{"compound": "amorphous mixed oxide of indium, gallium and zinc in the atomic proportions 3:2:1", "system": "In atom (bonded to 4 O; to 5 O without the defect; 3.27 Å from the defect) at an O vacancy holding two H (charge +2; as one H on metal and a hydroxyl; the missing O was bonded to 2 In and 1 Ga; nearest metals In at 2.0 Å, In at 2.1 Å, Ga at 2.8 Å, Ga at 3.0 Å and Ga at 3.4 Å)", "method": "LAK on r2SCAN geometries", "remark": "such values missed their lab check, which had only other elements; a learned potential made the glass", "C_Q (e²qQ/h) of ¹¹⁵In [MHz]": -293}
{"compound": "amorphous Ga-Zn-O with Ga:Zn = 2:1", "system": "O atom (neighbours Ga at 1.84 Å (which has 4 O), Ga at 1.84 Å (5 O), Zn at 2.05 Å (4 O)), defect-free, quenched sample 5, 1 eV broadening, energy scale calibrated to ZnO's measured peak", "method": "r2SCAN with a full core hole", "remark": "such values missed their lab check; a learned potential made the glass", "O K-edge XANES onset energy at σ = 0.25 Mb [eV]": 532.41, "absorption-weighted mean photon energy ⟨E⟩ at the O K edge from 528 to 548 eV [eV]": 538.69, "O K-edge XANES peak energy (peak 1 of 2) [eV]": 535.3, "O K-edge photoabsorption peak location (no. 2 of 2) [eV]": 537.8}